Within HSE06, the vacancy–N complex (V_C–N_C) in beta-SiC (3C polytype, charge 0, spin 1/2, about Cs symmetry, nucleus: Si with 4 C at 1.88 to 1.89 Å, 3.06 Å from the atom with the most spin, mean of 2 alike) (remark: the isotropic part lacks core polarization) is found to have an isotropic ²⁹Si hyperfine coupling a of -16.8 MHz and an axial ²⁹Si hyperfine coupling b (A∥ = a + 2b) of -2.35 MHz.

Within DD-PBE0 on HSE06 geometries, a Sb-vacancy complex (V_Si–Sb_Si) in Si (charge 0, spin 1/2, about Cs symmetry, nucleus: Si with 4 Si at 2.36 Å, 3.83 Å from the atom with the most spin) (remark: the ground state is unsure; the isotropic part lacks core polarization) is found to have an isotropic ²⁹Si hyperfine coupling a of -24.7 MHz and an axial ²⁹Si hyperfine coupling b (A∥ = a + 2b) of -4.87 MHz.

Si on N's site next to interstitial H in β-Si3N4 (P63/m) (charge +1, spin 1/2, on the N site with 3 Si at a mean 1.74 Å, about Cs symmetry, nucleus: Si with 4 N at 1.70 to 1.83 Å, 4.62 Å from the atom with the most spin) was studied in DD-PBE0 on HSE06 geometries (remark: this charge is never the stable one; the isotropic part lacks core polarization), where its isotropic ²⁹Si hyperfine coupling a equals -20.8 MHz and its axial ²⁹Si hyperfine coupling b (A∥ = a + 2b) equals -1.68 MHz.

The F–Al complex (F_O–Al_Si) in alpha-quartz SiO2 (charge +1, spin 1/2, about C1 symmetry, nucleus: Si with 4 O at 1.59 to 1.65 Å, 1.65 Å from the atom with the most spin) was studied in DD-PBE0 on HSE06 geometries (remark: HSE06, which gave the structure, may spread the hole too far; the isotropic part lacks core polarization), where its isotropic ²⁹Si hyperfine coupling a equals 25.1 MHz and its axial ²⁹Si hyperfine coupling b (A∥ = a + 2b) equals -0.60 MHz.

Al on Si's site next to a vacancy of N in Si2N2O (Cmc21) (charge -1, spin 1/2, about C1 symmetry, nucleus: Si with 1 O at 1.65 Å and 2 N at 1.74 to 1.76 Å, with the most spin) was studied in DD-PBE0 on HSE06 geometries (remark: the isotropic part lacks core polarization), where its isotropic ²⁹Si hyperfine coupling a equals -724 MHz and its axial ²⁹Si hyperfine coupling b (A∥ = a + 2b) equals -37.9 MHz.